Simulation summary

monoclinic Ti4CoAl3 intermetallic [Cm] by DFT-PBEsol -> volume 15 Å³/atom
tetragonal Y7TaIr6Au2 intermetallic [I4/mmm], intermediate pair by MS-PBEl (remark: doubtful: it includes the strain energy of another functional's geometry) -> interaction energy of the pair (negative for attraction) -0.028 eV
monoclinic cadmium mercury zinc sulfide (CdHgZn2S4) [Pm], substitutional Cu impurity at the Cd site (Cu_Cd), 1 of 4 replaced by PET-OMat-S (machine-learned potential) -> substitution energy 1.0 eV
cubic ZnO2 by DFT-HSE06 -> formation energy -0.8 eV/atom [measured: formation enthalpy = -300 kJ/mol, or -1.04 eV/atom]
tetragonal Y2Pt3AuAl4 intermetallic [P-4m2], neutral Au interstitial (Au_i), 30-atom simulation cell, with respect to the elemental phases by DFT-HSE06 (remark: doubtful: it includes the strain energy of another functional's geometry) -> formation energy 1.4 eV
alpha-AgVO3 [C2/c] by DFT-PBEsol -> calculated smallest direct gap 1.927 eV
rhombohedral BaPt3 intermetallic [R-3m], substitutional La impurity at the Ba site (La_Ba), 1 of 8 replaced by DFT-r2SCAN -> substitution energy -0.4 eV
tetragonal cobalt hafnium zirconium silicide (Co6HfZr2Si6) [I4/mmm] by DFT-r2SCAN -> formation energy -0.7 eV/atom
kesterite-type ZnCu2GeS4, substitutional Ti impurity at the Zn site (Ti_Zn), 1 of 4 replaced by DFT-PBEsol -> substitution energy -0.2 eV
orthorhombic Ag2CaGeS4 [I222], (100) face, 6.8-Å-thick slab by rev-vdW-DF2 (remark: doubtful: it includes the strain energy of another functional's geometry) -> surface energy 0.3 J/m2
LiVSi2O6 [C2/c], (001) surface, 4.9 Å film by DFT-r2SCAN -> mean distance to the nearest neighbour 1.656 Å, distance between the film's outermost nuclei 4.579 Å, shortest distance between two atoms 1.562 Å
orthorhombic manganese silicide (Mn3Si) [Pmmn], (100) face, 4.1-Å-thick slab by DFT-r2SCAN -> magnetic moment 2.2 μB/atom